Simulation summary

Compound & Case & Theory & Remark & Formation energy E^f[X^q] of the lowest-energy site, q = +1 [eV] & Formation energy E$_{f}$ at the most favorable site for charge -1, with the -1 state restricted to the hydride [eV] \\
\hline
interstitial H in amorphous In-Si oxide (In:Si = 14:1) & 152-atom sample no. 6, Fermi level at the conduction band minimum, against ½H2 & HISS & a learned potential made the glass; not checked against measurements & -1.50 & 0.90 \\
interstitial H in amorphous In-Si-Zn oxide (In:Si:Zn = 3:1:2) & mean over samples, Fermi level at the conduction band minimum, against ½H2 & DFT (r2SCAN) & a learned potential made the glass; not checked against measurements & -1.17 & 0.64 \\